Simulation summary

Formula  Space group  System  Functional  Remark  Result
MnP-type PdSi  Pnma  (001) surface plane, Si termination above Pd  r²SCAN  -  half the trace of the surface stress tensor (tensile positive) -0.5 N/m
NbxTa1−xC (x = 0.233)  Fm-3m  disordered solid solution  r²SCAN  -  cell volume per atom 11.1 Å3/atom
ZnAlAsSe  R3m  In_Zn center, in the growth that favours it most  r2SCAN with HSE06 band edges  -  formation energy at the VBM for charge state +1 -0.78 eV; formation energy at the VBM for charge state -1 3.70 eV
orthorhombic LaScO3  Pnma  Va_La center  r2SCAN with HSE06 band edges  -  zero-phonon line energy E_ZPL for capture of an electron by the defect with charge +1 4.47 eV; relaxation energy for electron capture in charge state +1 3.39 eV; photoluminescence peak energy for radiative recombination of a conduction-band electron with the defect in charge state +1 1.08 eV; free-to-bound emission linewidth at 300 K (electron capture in charge state +1) 1.03 eV
MgGeP2  I-42d  Li_Mg center  r2SCAN with HSE06 band edges  further charges may be stable  unpaired-spin count for q = 0 1; unpaired-spin count for q = -1 0.00
PtTeSe  P3m1  -  r2SCAN+rVV10  -  E_exf 28.0 meV/Å²; layer exfoliation energy (ΔE_exf) 123 meV/atom; vacuum level difference between the two sides of the monolayer 0.88 eV; out-of-plane distance between a layer's outermost nuclei 2.73 Å
GeVO4  Cmmm  (110) surface plane, O termination above Ge and, on the other side, O termination above V  r2SCAN+U  -  mean surface energy γ 1.18 J/m²; E_SS − E_V (filled surface states) 0.35 eV; mean surface stress (f_xx + f_yy)/2 (tension positive) 1.8 N/m
HfO2  Pca21  Mg on Hf's site next to Mg on Hf's site  PBE0  the host may rearrange around Mg_Hf(0)  E_bind for Mg_Hf^{2-} + Mg_Hf^{0} -> (Mg_Hf-Mg_Hf)^{2-} (positive means attraction) 1.10 eV